Calculated properties

Pb2CdSe2Te (010) (Immm, #71), 9.1 Å thick film by MS-B86bl → electron affinity 3.8 eV
Al2BAs3 (100) (I-4m2, #119), 3.8 Å thick film by DFT (PBEsol) → electron affinity 3.9 eV
Li2ZrO3 (Cmmm), (010) surface, 9.5 Å film by vdW-DF-cx → electron affinity 2.4 eV
Na2CN2 (100) (C2/m, #12), 7.1 Å thick film by SOGGA → electron affinity 1.7 eV